Calculated properties

At the r2SCAN level, monoclinic Ba2Mg3Pt2 (C2/m, no. 12) shows a shortest interatomic distance of 2.728 Å.

At the DD-PBE0 level, a neutral O interstitial in SrCaY4S8 (R3m) (28-atom cell) shows a computed maximum gap around the Fermi energy of 3.985 eV and a computed energy separation between the highest filled and lowest empty states of 3.985 eV.

At the HSEsol level, orthorhombic Cs4HF2Br (Pmmm, no. 47) shows a hole eff. mass (directional harmonic avg.) of 1.368 m_e.

At the r²SCAN+rVV10 level, carbon incorporated on the nitrogen sublattice in monoclinic Ga6NP2As3 (Pm, no. 6) (substituted fraction x = 1/4) shows a computed energy separation between the highest filled and lowest empty states of 0.000 eV.

At the LDA level, zirconium incorporated on the plutonium sublattice in fcc plutonium dihydride (substituted fraction x = 1/8) (remark: not the ground state) shows a substitution energy E_sub of -0.89 eV.

According to r2SCAN, tetragonal La2PdGa10(101) (I4/mmm, no. 139) (d_slab = 4.3 Å) has a computed band gap of 0.00 eV.

According to HSEsol, the (001) surface of CrCu8 (I4/mmm) (3.6 Å film) has an electronic density of states near the Fermi level (within about 0.2 eV) of 0.298 states/eV per atom and a maximum site-projected spin moment of 4.073 μB.

According to HSE06, rhombohedral ordered In0.2Ga0.8P0.8As0.2(11-20) (R3m, no. 160) (d_slab = 3.9 Å) has a CBM depth below vacuum of 3.43 eV.